First-principles data

crystal  space group  case  method  E_CBM − E_VBM of the bands used (HSE06+SOC) [eV]
Cu2S  P4_32_12, tetragonal  -  r2SCAN's bands fitted to HSE06's (with spin-orbit coupling)  1.73
hexagonal CdTe  -  -  r2SCAN's bands fitted to HSE06's (with spin-orbit coupling)  1.32
sulvanite Cu3NbSe4  P-43m, cubic  -  r2SCAN's bands fitted to HSE06's (with spin-orbit coupling)  2.13
Bi2SnTe4  R-3m, rhombohedral  -  r2SCAN's bands fitted to HSE06's (with spin-orbit coupling)  0.06
alpha-GaN  -  -  r2SCAN's bands fitted to HSE06's (with spin-orbit coupling)  3.20
monoclinic ZrO2  P21/c  -  r2SCAN's bands fitted to HSE06's (with spin-orbit coupling)  5.21
AgMg2GaSe4  I-42m, tetragonal  -  r2SCAN's bands fitted to HSE06's (with spin-orbit coupling)  2.42
Mg2ZnO3  P-3m1  -  r2SCAN's bands fitted to HSE06's (with spin-orbit coupling)  4.96
Cu2ZnSiSe2S2  Pc, monoclinic  temperature: 600, bands: hse06, carriers: electrons, doping: 19  r2SCAN's bands fitted to HSE06's (with spin-orbit coupling)  2.56
Rb2Sn2S3  I213  -  r2SCAN's bands fitted to HSE06's (with spin-orbit coupling)  1.42
wurtz-stannite Cu2CdSiSe4  -  -  r2SCAN's bands fitted to HSE06's (with spin-orbit coupling)  1.57
BiRhTe  P2_13, cubic  -  r2SCAN's bands fitted to HSE06's (with spin-orbit coupling)  0.27
ordered Mg0.75Hg0.25Te  R3m, rhombohedral  temperature: 300, bands: hse06, carriers: electrons, doping: 19  r2SCAN's bands fitted to HSE06's (with spin-orbit coupling)  1.22
CdGaSbS  Pmn2_1, orthorhombic  temperature: 600, bands: hse06, carriers: holes, doping: 19  r2SCAN's bands fitted to HSE06's (with spin-orbit coupling)  0.98
MgBeGe2P4  I-4  -  r2SCAN's bands fitted to HSE06's (with spin-orbit coupling)  1.90
BeSiP2  I-42d, tetragonal  -  r2SCAN's bands fitted to HSE06's (with spin-orbit coupling)  1.85
Sr2CuGaO3S  P4/nmm  -  r2SCAN's bands fitted to HSE06's (with spin-orbit coupling)  2.17
RaTa8O14  Pbam, orthorhombic  -  r2SCAN's bands fitted to HSE06's (with spin-orbit coupling)  0.98
CuCdAlTe3  Cm, monoclinic  -  r2SCAN's bands fitted to HSE06's (with spin-orbit coupling)  1.32
YSc2N3  P-3m1  -  r2SCAN's bands fitted to HSE06's (with spin-orbit coupling)  0.89
kesterite Cu2ZnSiTe4  -  temperature: 600, bands: hse06, carriers: electrons, doping: 19  r2SCAN's bands fitted to HSE06's (with spin-orbit coupling)  1.23
Na2GeP2  Ibam, orthorhombic  -  r2SCAN's bands fitted to HSE06's (with spin-orbit coupling)  1.44
normal spinel MgIn2S4  -  -  r2SCAN's bands fitted to HSE06's (with spin-orbit coupling)  2.73
KInBr4  Pnna  -  r2SCAN's bands fitted to HSE06's (with spin-orbit coupling)  3.99
β-GaS  P63/mmc  -  r2SCAN's bands fitted to HSE06's (with spin-orbit coupling)  2.18
NaInCl3  R3, rhombohedral  -  r2SCAN's bands fitted to HSE06's (with spin-orbit coupling)  3.46
ordered Mg0.25Zn0.75Se  I-42m, tetragonal  -  r2SCAN's bands fitted to HSE06's (with spin-orbit coupling)  2.50
Y3Au3Sb4  I-43d, cubic  -  r2SCAN's bands fitted to HSE06's (with spin-orbit coupling)  0.87
BaCu2Te2  Pnma  -  r2SCAN's bands fitted to HSE06's (with spin-orbit coupling)  1.11
ordered Mg0.75Hg0.25O  Pmn2_1, orthorhombic  -  r2SCAN's bands fitted to HSE06's (with spin-orbit coupling)  2.54
Mg2GeO4  Fd-3m, cubic  -  r2SCAN's bands fitted to HSE06's (with spin-orbit coupling)  5.21
Li2GeTe3  Cmc21  -  r2SCAN's bands fitted to HSE06's (with spin-orbit coupling)  1.28